Calculated properties

- rhombohedral LaScSe2 (R-3m): HSE06 density of states N(E) averaged over approximately EF ± 0.2 eV 0.447 states/eV per atom, avg. Fermi velocity vF 6.649 10⁵ m/s
- YCo2BGe, slab cut parallel to the (100) plane, about 7 Å thick (on the ordered crystal's own axes), with Ni for the outermost Co: HSE12 density of states N(E) averaged over approximately EF ± 0.2 eV 0.280 states/eV per atom
- rhombohedral Li3In2 (R-3m): WC density of states N(E) averaged over approximately EF ± 0.2 eV 0.208 states/eV per atom
- Pd8Cu, slab cut parallel to the (110) plane, about 12 Å thick ({100} on the underlying cubic axes), with Pt for the outermost Pd: r²SCAN density of states N(E) averaged over approximately EF ± 0.2 eV 1.537 states/eV per atom
- TaNbSi, slab cut parallel to the (110) plane, about 9 Å thick ({112} on the underlying tetragonal axes), with Zr for the outermost Ta: HSE06 density of states N(E) averaged over approximately EF ± 0.2 eV 0.549 states/eV per atom
- tetragonal FeCo2Ni2 (I4mm), (1 1 0)-oriented surface, 7.0 Å film: HSE06 density of states N(E) averaged over approximately EF ± 0.2 eV 0.237 states/eV per atom, spin polarisation of the electronic states near the Fermi level -8.17 %, largest local magnetic moment (spin contribution) 3.325 Bohr magnetons
- monoclinic LaNiO3 (C2/c), (0 1 0)-oriented surface, 8.2 Å film: r²SCAN density of states N(E) averaged over approximately EF ± 0.2 eV 0.186 states/eV per atom, spin polarisation of the electronic states near the Fermi level 56.74 %, largest local magnetic moment (spin contribution) 1.040 Bohr magnetons
- tetragonal CrCo4 (I4/m), (0 0 1)-oriented surface, 5.2 Å film: PBEsol (remark: doubtful) density of states N(E) averaged over approximately EF ± 0.2 eV 1.728 states/eV per atom, spin polarisation of the electronic states near the Fermi level -59.08 %, largest local magnetic moment (spin contribution) 2.695 Bohr magnetons